Compound & Space group & System & Functional & Remark & Result \\
\hline
SrPtSi4O10 & P4/ncc & - & hybrid DFT (HSE06) & - & calculated least direct gap 5.03 eV; density 4.19 g/cm³; energy above competing phases 5 meV/atom \\
Mg11CdP4N4 & Cm, monoclinic & - & DFT (r2SCAN) & - & formation energy -0.80 eV per atom \\
UHf2C3 & P-3m1 & (01-12) surface & RPBE & - & adsorption energy of N by RPBE -1.20 eV \\
Sc3Mn4Fe14In4Sn14 & Amm2, orthorhombic & - & DFT (r2SCAN) & - & formation energy -0.10 eV per atom \\
KGd2H2S2 & I4/mmm, tetragonal & - & DFT (r2SCAN) & the magnetic order is undecided & net magnetic moment 0.00 μB per atom \\
Sm3Y2Pt2Pb & P-42m, tetragonal & - & DFT (r2SCAN) & - & formation energy -0.95 eV per atom \\
RaBaCuScO3Te & P4/nmm & - & r2SCAN+rVV10 & - & density 6.90 g/cm³; energy above competing phases 45 meV/atom; cohesive energy 5.50 eV/atom \\
NpZrC2 & R-3m, rhombohedral & - & DFT (r2SCAN) & - & formation energy -0.61 eV per atom \\
SrZn11 & I41/amd & (411) surface & DFT (r2SCAN) & - & surface energy 1.16 J/m² \\
SrZr4N6 & P2/m & interstitial He & DFT (r2SCAN) & - & binding energy of one added He atom -0.24 eV; volume that one added He atom takes up 1.3 Å³; change of the cell's net moment with one He atom added 0.00 μB \\
Ag5MgBeAl5Te12 & C2 & - & HSEsol & - & net magnetic moment 0.00 μB per atom \\
AcP (actinium phosphide) & Fm-3m, cubic & - & the study of doping limits (r2SCAN, against HSE06's band edges) & - & p-type doping limit above the valence-band top -0.19 eV; n-type doping limit below the conduction-band bottom -2.40 eV \\